First-principles data

Li2Ba3PaO6 (P-3m1)
functional: r2SCAN
unscreened intraband plasma energy: 1.83 eV
smallest principal Drude plasma energy ħω_p: 0.07 eV
lowest plasmon energy: 1.22 eV
onset of interband transitions: 0.79 eV
spectral width of the transmission window above the plasmon: 3.48 eV
solar absorptance α<sub>s</sub> (opaque): 83 %

Ti2Pt2Cu2ZnAl (P-4m2)
functional: r2SCAN
unscreened intraband plasma energy: 3.16 eV
lowest plasmon energy: 15.01 eV
plasmonic quality factor −ε<sub>1</sub>/ε<sub>2</sub> at 633 nm: 0.01
solar absorptance α<sub>s</sub> (opaque): 48 %
daylight transmittance of a 10 nm film: 26 %
energy width ΔE of the hyperbolic window: 0.00 eV

orthorhombic MgPtGa<sub>2</sub> (Cmcm, No. 63)
functional: r2SCAN
unscreened intraband plasma energy: 6.28 eV
smallest principal Drude plasma energy ħω_p: 4.65 eV
lowest plasmon energy: 14.72 eV
plasmonic quality factor −ε<sub>1</sub>/ε<sub>2</sub> at 633 nm: 0.64
solar absorptance α<sub>s</sub> (opaque): 33 %
daylight transmittance of a 10 nm film: 33 %

Ag2Au9Ga4 (P-3m1)
functional: r2SCAN
unscreened intraband plasma energy: 6.77 eV
smallest principal Drude plasma energy ħω_p: 4.89 eV
plasmonic quality factor −ε<sub>1</sub>/ε<sub>2</sub> at 633 nm: 1.7
solar absorptance α<sub>s</sub> (opaque): 21 %
daylight transmittance of a 10 nm film: 35 %
energy width ΔE of the hyperbolic window: 0.00 eV

hexagonal HfAlB<sub>4</sub> (P6/mmm, No. 191)
functional: r2SCAN
unscreened intraband plasma energy: 5.69 eV
smallest principal Drude plasma energy ħω_p: 5.62 eV
solar absorptance α<sub>s</sub> (opaque): 48 %
daylight transmittance of a 10 nm film: 36 %
energy width ΔE of the hyperbolic window: 0.00 eV
mean ε2 over 800–2500 nm (interband only, no Drude term): 12

monoclinic Mg<sub>4</sub>Pd<sub>2</sub>Sn<sub>5</sub> (P2/m, No. 10)
functional: r2SCAN
unscreened intraband plasma energy: 6.06 eV
smallest principal Drude plasma energy ħω_p: 4.67 eV
lowest plasmon energy: 13.31 eV
plasmonic quality factor −ε<sub>1</sub>/ε<sub>2</sub> at 633 nm: 0.98
solar absorptance α<sub>s</sub> (opaque): 21 %
daylight transmittance of a 10 nm film: 18 %

Rh2AuBe3 (P4/mmm)
functional: r2SCAN
unscreened intraband plasma energy: 6.08 eV
smallest principal Drude plasma energy ħω_p: 4.87 eV
lowest plasmon energy: 20.94 eV
plasmonic quality factor −ε<sub>1</sub>/ε<sub>2</sub> at 633 nm: 0.09
solar absorptance α<sub>s</sub> (opaque): 37 %
daylight transmittance of a 10 nm film: 24 %

orthorhombic SrRhZn<sub>2</sub> (Cmcm, No. 63)
functional: r2SCAN
unscreened intraband plasma energy: 4.46 eV
smallest principal Drude plasma energy ħω_p: 2.70 eV
lowest plasmon energy: 10.20 eV
plasmonic quality factor −ε<sub>1</sub>/ε<sub>2</sub> at 633 nm: 0.50
solar absorptance α<sub>s</sub> (opaque): 38 %
daylight transmittance of a 10 nm film: 33 %

tetragonal Zr<sub>2</sub>AgAl (I4/mmm, No. 139)
functional: r2SCAN
unscreened intraband plasma energy: 4.67 eV
smallest principal Drude plasma energy ħω_p: 3.87 eV
lowest plasmon energy: 14.62 eV
solar absorptance α<sub>s</sub> (opaque): 42 %
daylight transmittance of a 10 nm film: 31 %
energy width ΔE of the hyperbolic window: 0.00 eV

tetragonal Pt<sub>2</sub>CoGa (I4/mmm, No. 139)
functional: r2SCAN
unscreened intraband plasma energy: 5.78 eV
smallest principal Drude plasma energy ħω_p: 5.07 eV
lowest plasmon energy: 15.83 eV
solar absorptance α<sub>s</sub> (opaque): 41 %
daylight transmittance of a 10 nm film: 19 %
energy width ΔE of the hyperbolic window: 0.00 eV

cubic AgIn<sub>2</sub> (Fm-3m, No. 225)
functional: r2SCAN
unscreened intraband plasma energy: 8.15 eV
lowest plasmon energy: 9.98 eV
plasmonic quality factor −ε<sub>1</sub>/ε<sub>2</sub> at 633 nm: 1.6
solar absorptance α<sub>s</sub> (opaque): 18 %
daylight transmittance of a 10 nm film: 17 %
mean ε2 over 800–2500 nm (interband only, no Drude term): 28

orthorhombic YSc<sub>4</sub>Mg<sub>2</sub> (Cmmm, No. 65)
functional: r2SCAN
unscreened intraband plasma energy: 2.19 eV
smallest principal Drude plasma energy ħω_p: 1.40 eV
lowest plasmon energy: 12.27 eV
plasmonic quality factor −ε<sub>1</sub>/ε<sub>2</sub> at 633 nm: 0.41
solar absorptance α<sub>s</sub> (opaque): 41 %
daylight transmittance of a 10 nm film: 37 %